rhombohedral Pt2NiAl3 (space group R3m, #160), In dopant on an Al site (In_Al) (site 1 of 3), 1 out of 12 by HISS → electronic density of states near the Fermi level (within about 0.4 eV) 0.338 states/eV per atom
orthorhombic ordered In0.5Al0.5As (space group Amm2, #38), Pb dopant on an In site (Pb_In) (8-fold site), 1 out of 12 by r2SCAN+SOC → electronic density of states near the Fermi level (within about 0.4 eV) 0.286 states/eV per atom
Mg3Zn8Al (space group R3m), Sn substituting for Al, 1 in 4 by SCAN+rVV10 (remark: doubtful) → electronic density of states near the Fermi level (within about 0.4 eV) 0.255 states/eV per atom
tetragonal Ti2Pt9Ge (space group P4/mmm, #123), neutral O interstitial (O_i), simulation box of 24 atoms by LDA → electronic density of states near the Fermi level (within about 0.4 eV) 0.605 states/eV per atom
trigonal Co7Ag5Cu2 (space group P3m1, #156), Ni dopant on a Co site (Ni_Co) (site 1 of 7), 14.3% Ni substitution by PBEsol → electronic density of states near the Fermi level (within about 0.4 eV) 0.782 states/eV per atom, spin polarization near the Fermi level -57.21 %, net magnetic moment of the simulation cell (spin only) 10.87 μB, largest atomic spin magnetic moment 1.773 μB
V5Co (space group Cmmm), neutral V vacancy (next to 4 Co and 4 V), 36-atom cell by HISS → electronic density of states near the Fermi level (within about 0.4 eV) 0.653 states/eV per atom
ζ-Ti4N3 by HSE06 (remark: doubtful: the average over energy may be far from the value at the Fermi level itself, and can even change the other way) → electronic density of states near the Fermi level (within about 0.4 eV) 0.341 states/eV per atom
tetragonal Ru5Sn7 (space group I4mm, #107), In dopant on a Sn site (In_Sn) (site 3 of 3), 1 out of 21 by r2SCAN → electronic density of states near the Fermi level (within about 0.4 eV) 0.656 states/eV per atom
monoclinic CaY2HfP4 (space group P2/m, #10), neutral Ca vacancy (V_Ca), simulation box of 32 atoms by HISS → electronic density of states near the Fermi level (within about 0.4 eV) 0.219 states/eV per atom
MgCu3Zn9 (space group P-1), neutral Zn vacancy (14-fold site), 26-atom cell by r2SCAN → electronic density of states near the Fermi level (within about 0.4 eV) 0.214 states/eV per atom
alpha-Pt2Si by PBEsol → electronic density of states near the Fermi level (within about 0.4 eV) 0.270 states/eV per atom
Y6BiSe5 (space group C2/m), neutral Se vacancy (site 1 of 3), 36-atom cell by PBEsol → electronic density of states near the Fermi level (within about 0.4 eV) 0.487 states/eV per atom
monoclinic W5Mo7 (space group P2/m, #10), neutral Mo vacancy (V_Mo) (site 2 of 4), simulation box of 24 atoms by PBEsol → electronic density of states near the Fermi level (within about 0.4 eV) 0.575 states/eV per atom
rhombohedral Mg2IrAl3 (space group R-3m, #166), Au dopant on an Ir site (Au_Ir), 1 out of 8 by HSE06 → electronic density of states near the Fermi level (within about 0.4 eV) 0.302 states/eV per atom
TiNb2C2 (space group C2/c), P substituting for C, 1 in 12 by rev-vdW-DF2 → electronic density of states near the Fermi level (within about 0.4 eV) 0.539 states/eV per atom
hexagonal Ti6VSb2 (space group P-62m, #189), neutral Sb-on-Ti antisite defect (Sb_Ti) (13-fold site), simulation box of 27 atoms by PBEsol → electronic density of states near the Fermi level (within about 0.4 eV) 1.031 states/eV per atom
CaAu10Ag2 (space group P-1) by r2SCAN (remark: doubtful) → electronic density of states near the Fermi level (within about 0.4 eV) 0.234 states/eV per atom
hexagonal Cu3Sn (space group P6_3/mmc, #194), Pd dopant on a Sn site (Pd_Sn), 1 out of 6 by rMS-RPBEl → electronic density of states near the Fermi level (within about 0.4 eV) 0.300 states/eV per atom
trigonal ErH3 (space group P-3c1, #165), neutral H vacancy (V_H) (9-fold site), simulation box of 24 atoms by PBEsol → electronic density of states near the Fermi level (within about 0.4 eV) 0.989 states/eV per atom, spin polarization near the Fermi level -96.79 %, net magnetic moment of the simulation cell (spin only) 16.6 μB, largest atomic spin magnetic moment 2.711 μB
cubic TaHg3 (space group Pm-3m, #221) by r2SCAN → electronic density of states near the Fermi level (within about 0.4 eV) 0.401 states/eV per atom
cubic MgSc3S (space group Pm-3m, #221), Mn dopant on a Mg site (Mn_Mg), 1 out of 8 by BLYP (remark: doubtful) → electronic density of states near the Fermi level (within about 0.4 eV) 0.917 states/eV per atom
hexagonal NbAu2 (space group P6/mmm, #191), Na dopant on a Nb site (Na_Nb), 1 out of 9 by r2SCAN → electronic density of states near the Fermi level (within about 0.4 eV) 0.390 states/eV per atom
TiTaAl4 (space group I-4m2), neutral Al vacancy (next to 8 Al and 4 Ta), 24-atom cell by HISS → electronic density of states near the Fermi level (within about 0.4 eV) 0.339 states/eV per atom
orthorhombic TaRuCoPt (space group Pmmm, #47) by PBEsol → electronic density of states near the Fermi level (within about 0.4 eV) 0.773 states/eV per atom